Computed values

HF-dosed α-cristobalite SiO2(101) (3.7 nm⁻² HF on a surface with 4.9 nm⁻² F), recoil ejection of OSiF2(OH) from the surface, single trajectory, recoil energy 12.48 eV, whole OSiF2(OH) group kicked along the outward surface normal, 1 O–Si bond to the surface, group's O atom 2.60 Å below the topmost atom, 1.63 nm² cell, 0 K / r2SCAN molecular dynamics / magnetization integrated over the atomic spheres of the OSiF2(OH) at 11.8 fs: 0.00 Bohr magnetons / magnetization integrated over the atomic spheres of the OSiF2(OH) at 22.3 fs: 0.00 Bohr magnetons / magnetization integrated over the atomic spheres of the OSiF2(OH) at 36.19 fs: 0.00 Bohr magnetons / magnetization integrated over the atomic spheres of the OSiF2(OH) at 53.39 fs: 0.00 Bohr magnetons / magnetization integrated over the atomic spheres of the OSiF2(OH) at 80.6 fs: 0.41 Bohr magnetons / magnetization integrated over the atomic spheres of the OSiF2(OH) at 116.47 fs: 0.61 Bohr magnetons